First-principles data

Q: What does HSE06 give for a defect pair of sulfur at the oxygen position and interstitial fluorine in monoclinic HfO₂ (P2₁/c) (charge 0, spin 1/2, on the O site with 3 Hf at a mean 2.08 Å, about C1 symmetry, nucleus: O with 3 Hf at 2.06 to 2.12 Å, 2.48 Å from the atom with the most spin) (remark: this charge is never the stable one)?
A: The ¹⁷O HFC principal value Aii (lowest in magnitude) is -14.6 MHz, the oxygen-17 hyperfine interaction tensor eigenvalue with the middle absolute value is -15.0 MHz, the principal component of A(¹⁷O) with the largest absolute value is -65.9 MHz and the core spin-polarisation contribution to A_iso(¹⁷O) is 14.2 MHz.